First-principles data

BiSb3Se6 [R3m]
functional: revPBE+D3
E_f: -0.32 eV per atom

ZrTi3O8 [Cm], (100)-plane biaxial strain: +2.4%, cell clamped out of plane
functional: DFT (PBE)
remark: doubtful
hole effective mass mh* harmonically averaged over directions: 7.362 m0

In3AlGa2N6 [P31m], uniaxial [0001] strain of +3%
functional: MACE-MPA-0 (machine-learned potential)
strain energy Es: 9.950 meV/atom
uniaxial stress (+ tensile, − compressive): 7.821 GPa

TlLuO2 [R-3m]
functional: r2SCAN meta-GGA
electron band mass: 0.56 m0